Calculated properties

NbTe2H [R3m] by HSE06+D3(BJ) => computed smallest direct gap 1.842 eV
K6OSI2 [Fm-3m] by DFT-HSE06 => computed smallest direct gap 2.435 eV
C2Br4S2 [P21/c], constrained to the C2Cl4S2 lattice by mBEEF => computed smallest direct gap 2.857 eV
SrIn2I4 [C2/m], (010) biaxial strain, ε = -0.8% by r2SCAN+rVV10 => computed smallest direct gap 2.656 eV
GeSi2 [P3m1] by DFT-r2SCAN => computed smallest direct gap 1.191 eV
rhombohedral BaTiO3 [R3m], under uniaxial strain of -0.8% in the [1-100] direction by DFT-HSE06 => computed smallest direct gap 4.038 eV [experiment: unstrained BaTiO3 (tetragonal, P4mm): smallest direct gap 3.05 eV (single crystal, 298 K, from k^2 extrapolation, optical absorption edge)]
HfRhP [F-43m] by rSCAN => computed smallest direct gap 1.211 eV
Zr3S2Se4 [R3] by DD-RSH-CAM => computed smallest direct gap 1.928 eV